DFT-r2SCAN predicts that Pt4PaY (#38) has a calculated bandgap energy of 0.00 eV.

DFT-r2SCAN predicts that SnBe2S4 (#82) has a volume of 19.1 Å^3/atom.